Simulation summary

- LaCu<sub>3</sub>Al<sub>2</sub>Ta<sub>2</sub>O<sub>12</sub> (space group Pn-3): r2SCAN meta-GGA E<sub>form</sub> -2.56 eV/atom
- Bi2CuB2O7 (space group P-421m): HSE06+D3 E<sub>form</sub> -1.66 eV/atom
- Cs<sub>2</sub>KCu<sub>44</sub>Ag<sub>6</sub> (space group P3): r2SCAN meta-GGA E<sub>form</sub> 0.04 eV/atom
- La<sub>2</sub>SiO<sub>4</sub>Se (space group Pbcm): r2SCAN+rVV10 E<sub>form</sub> -3.39 eV/atom